First-principles data

| Formula | Symmetry | System | Theory | Remark | Result |
|---|---|---|---|---|---|
| Ba3HfZrO7 | Cmcm, orthorhombic | - | r2SCAN meta-GGA | - | energy of mixing from Ba3Hf2O7 and Ba3Zr2O7 in the I4/mmm structure -0.218 meV/atom |
| Hf2Ti2SnS10 | C2/m, monoclinic | free-standing 2D crystal, 1-layer slab | r2SCAN+D3(BJ) | - | ionization potential 6.61 eV |
| Zr4RuRh | P4/mmm, tetragonal | - | DFT (PBEsol) | - | volume 18.5 Å³/atom |
| MnCuGa | P-62m, hexagonal | (10-10)-oriented surface, film 8.1 angstroms in thickness | HSE06 hybrid DFT | - | calculated band gap 0.00 eV |
| ordered Sr0.5Ca0.5InAlSe4 | P422, tetragonal | - | PET-MAD-S 1.6+D3(BJ) (machine-learned potential) | - | volume 27.3 Å³/atom |
| CuSbTe | P2_13, cubic | S replacing Te (S(Te)), sublattice concentration 1/8 | HSE06 hybrid DFT | doubtful: it includes the strain energy of another functional's geometry | substitution energy 0.00 eV |
| MgSc2Al9 | P4/mmm, tetragonal | neutral Al antisite on the Sc site (Al(Sc)), cell size N_atoms = 48 | DFT (PBEsol) | - | density of states within about 0.4 eV of the Fermi level 0.383 states/eV per atom |
| YMgZn11 | P1 | far pair | MACE-MPA-0 (machine-learned potential) | - | interaction energy of the pair (negative for attraction) -0.024 eV |
| UPAs | P4/nmm | (100) surface, 7.6 Å film | DFT (PBEsol) | - | work function 4.17 eV |
| Pt5Al | P-62m, hexagonal | (10-10)-oriented surface, film 12.4 angstroms in thickness | WC | - | density of states within about 0.2 eV of the Fermi level 1.059 states/eV per atom |
| Ti5Ge3 | P6_3/mcm, hexagonal | Cd replacing Ge (Cd(Ge)), sublattice concentration 1/12 | r2SCAN meta-GGA | - | density of states within about 0.4 eV of the Fermi level 0.689 states/eV per atom |
| VMo4GeSi2 | I4/mcm | - | PET-OMat-S (machine-learned potential) | without LO-TO splitting | highest zone-center phonon 402 cm-1 |
| In2AlAs3 | C2, monoclinic | (1 0 0)-oriented surface, film 18.9 angstroms in thickness | DFT (PBEsol) | - | electron affinity 4.27 eV |
| VSe | Pnma, orthorhombic | - | vdW-DF-C09 | doubtful: it includes the strain energy of another functional's geometry | formation energy -0.62 eV/atom |
| Nb4Mn5Al | P4/mmm, tetragonal | - | MACE-MPA-0 (machine-learned potential) | - | volume 14.3 Å³/atom |
| SnGe2 | I4_1/amd, tetragonal | (0 0 1)-oriented surface, d_slab = 18.0 Å, hydrogen termination | r2SCAN meta-GGA | - | surface energy relative to the bulk and H2 molecules 0.506 J/m² |
| Ti3Nb2Ge3 | P6_3/mcm, hexagonal | - | HSEsol | - | density of states within about 0.4 eV of the Fermi level 0.512 states/eV per atom |
| FeCo3Ni3 | P6_3/m, hexagonal | - | HSE06 hybrid DFT | - | calculated band gap 0.00 eV |
| LaPd6Si4 | P-6m2 | Ge substituting for Si (9-fold site), 1 in 12 | rev-vdW-DF2 | - | density of states within about 0.4 eV of the Fermi level 0.448 states/eV per atom |
| MgH4O2At2 | C2/m | neutral O vacancy, 36-atom cell | rMGGAC | - | calculated widest gap near the Fermi level 4.030 eV; calculated gap between filled and empty levels 4.030 eV |
| ordered In0.5Al0.5P0.25Sb0.75 | P1, triclinic | Bi replacing Sb (Bi(Sb)) (site 2 of 3), sublattice concentration 1/12 | PET-OMat-S (machine-learned potential) | - | substitution energy 0.49 eV |
| NaTiS2 | - | (11-20) slab, ~10 Å thick, outermost Na replaced by Ag | DFT (PBEsol) | - | density of states within about 0.2 eV of the Fermi level 0.541 states/eV per atom |
| Na4UO5 | I4/m, tetragonal | (0 0 1)-oriented surface, film 6.9 angstroms in thickness | r2SCAN meta-GGA | - | electron affinity 2.17 eV |
| ReTe2 | P-1, triclinic | free-standing 2D crystal, 1-layer slab | DFT-LDA | - | electron affinity 3.86 eV |
| Sc5Sn3 | P6_3/mcm, hexagonal | Ge replacing Sn (Ge(Sn)), with 8.33% germanium | r2SCAN meta-GGA | - | density of states within about 0.4 eV of the Fermi level 0.660 states/eV per atom |
| RuIr3 | Pm-3m, cubic | (1 1 1)-oriented surface, film 8.8 angstroms in thickness | TM | doubtful | density of states within about 0.2 eV of the Fermi level 1.119 states/eV per atom |
| TaIr | - | (101) slab, approximately 11 Å thick, {210} in cubic notation | mBEEF | - | work function 4.88 eV |
| ordered In0.5Al0.5As0.375Sb0.625 | Cm, monoclinic | - | r2SCAN meta-GGA | - | lattice constant a 12.35 Å; lattice constant b 8.751 Å; lattice constant c 8.740 Å |
| ZrTe3 | P2_1/m, monoclinic | I replacing Te (I(Te)) (site 1 of 3), sublattice concentration 1/24 | HSE06+D3(BJ) | - | substitution energy -0.46 eV |
| NbWIrO9 | P3, trigonal | neutral O vacancy (V(O)) (next to 1 Nb and 1 W), cell size N_atoms = 36 | r2SCAN meta-GGA | - | density of states within about 0.4 eV of the Fermi level 0.340 states/eV per atom |
| Ta2Co3Au2 | R-3m | neutral Au vacancy, 28-atom cell | r2SCAN+rVV10 | doubtful: the cells may be in different spin or electronic states, so their differences needn't come from the stated change | density of states within about 0.4 eV of the Fermi level 0.538 states/eV per atom |
| MnBiNbO5 | P1, triclinic | - | r2SCAN+rVV10 | - | largest spin moment on one atom 4.291 μB |